Simulation summary

crystal	case	functional	remark	harmonic wavenumber (intensity-weighted mean) [cm-1]
α-cristobalite SiO2(101) surface with 4.9 single silanol groups per nm²	band of the O-H stretch of weakly hydrogen-bonded OH bonded to Si (the higher in wavenumber of 2 such; 3 modes per cell) at the reacting site before the step O-H* + RuCpEt(CO)2 → O-Ru(C5H5)(CO)2* + C2H6, 1.6 nm² cell	GGA-PBEsol	such values missed their lab check in r2SCAN+rVV10	3589